First-principles data

r²SCAN+rVV10 predicts that the removal of one surface atom as AlCl3(g) on AlN(10-10), with one NH2 on each top Al and one H on each top N, after replacing 6.5 NH2 per nm² by Cl (0.93 nm^2 surface supercell) (remark: not checked against measurements; an upper bound) has an energy required for removal at the least strongly held site found, any ligands being taken from the surface of 6.47 eV.
RPBE//r²SCAN+rVV10 predicts that the removal of one surface atom as SiF3(g) on Si(100)-(2×1), with one H on each dimer atom, after adsorbing 3.4 HF per nm² (1.18 nm² cell) (remark: not checked against measurements; a rebuilt layer, which a real surface needn't reach; an upper bound) has an energy required for removal at the least strongly held site found, any ligands being taken from the surface of 2.56 eV.